Q: What does r2SCAN give for Sc6SbP2S3 in C2/m?
A: The density of states at the Fermi energy is 0.37 per eV per atom.

Q: What does r2SCAN give for Fe4Sr2CP3 in Amm2?
A: The density of states at the Fermi energy is 0.32 per eV per atom.

Q: What does r2SCAN give for IrFeMnTa in F-43m?
A: The density of states at the Fermi energy is 0.30 per eV per atom.

Task: estimate the r2SCAN result for CuIr3 in R-3m.
Answer: density of states at the Fermi energy 0.71 per eV per atom

Task: estimate the r2SCAN result for AgPd6Co in P4/mmm.
Answer: density of states at the Fermi energy 1.03 per eV per atom

Task: estimate the r2SCAN result for Al4Y3 in Cmcm.
Answer: density of states at the Fermi energy 0.71 per eV per atom

Task: estimate the r2SCAN result for hafnium tin carbide (Hf2SnC) in R-3m.
Answer: density of states at the Fermi energy 0.44 per eV per atom

Task: estimate the r2SCAN result for NiPd3Cu4 in Immm.
Answer: density of states at the Fermi energy 0.63 per eV per atom

Q: What does r2SCAN give for InSc3C2 in P6_3/mmc?
A: The density of states at the Fermi energy is 0.27 per eV per atom.

Q: What does r2SCAN give for In5PtPdBa in Imm2?
A: The density of states at the Fermi energy is 0.28 per eV per atom.

Task: estimate the r2SCAN result for Nb2Zr4C3P3 in C2/c.
Answer: density of states at the Fermi energy 0.28 per eV per atom

Q: What does r2SCAN give for Bi4Au3Pd in Pmm2?
A: The density of states at the Fermi energy is 0.48 per eV per atom.

Task: estimate the r2SCAN result for LaTiTeO6 in P312.
Answer: density of states at the Fermi energy 0.18 per eV per atom

Q: What does r2SCAN give for CuRhYLa in Amm2?
A: The density of states at the Fermi energy is 0.80 per eV per atom.

Task: estimate the r2SCAN result for SnTi4C2S in P-6m2.
Answer: density of states at the Fermi energy 0.45 per eV per atom

Task: estimate the r2SCAN result for Zn9Sc2Y in R-3m.
Answer: density of states at the Fermi energy 0.56 per eV per atom